DFT results

Q: What does DFT (LDA) give for gamma-VH₂ (space group Fm3̄m)?
A: The stiffness matrix element C44 is 105.7 GPa, the ν_VRH is 0.285, the polycrystalline P-wave velocity is 8.210 km s⁻¹, the shear sound speed (polycrystalline) is 4.502 km s⁻¹ and the Debye temperature ΘD from the average sound velocity is 827.7 K.

Task: estimate the DFT (PBEsol) result for Ga₃As₂Sb (space group I4̄m2).
Answer: stiffness matrix element C44 46.08 GPa, ν_VRH 0.249, theoretical Vickers hardness (Hv, empirical model) 5.578 GPa, polycrystalline P-wave velocity 4.523 km s⁻¹, shear sound speed (polycrystalline) 2.614 km s⁻¹ and Debye temperature ΘD from the average sound velocity 297.0 K

Task: estimate the DFT (PBEsol) result for Cu (space group Fm-3m).
Answer: stiffness matrix element C44 93.74 GPa, orientationally averaged unscreened plasma frequency 9.061 eV, ρ × λ (directional average) 6.533 10⁻¹⁶ Ω m², ν_VRH 0.340, polycrystalline P-wave velocity 5.158 km s⁻¹ and shear sound speed (polycrystalline) 2.538 km s⁻¹
As measured, it has a C44 of 75 GPa (cubic, single crystal, 298 K), a plasma energy of 8.9 eV, a Poisson's ratio of 0.34 (fcc, 293 K), a longitudinal speed of sound of 4759 m/s (fcc, bulk waves) and a transverse speed of sound of 2270 m/s (298 K, rolled).

Q: What does DFT (PBEsol) give for LuZnSn (space group F4̄3m)?
A: The stiffness matrix element C44 is 21.73 GPa, the ν_VRH is 0.325, the polycrystalline P-wave velocity is 3.411 km s⁻¹, the shear sound speed (polycrystalline) is 1.736 km s⁻¹ and the Debye temperature ΘD from the average sound velocity is 206.2 K.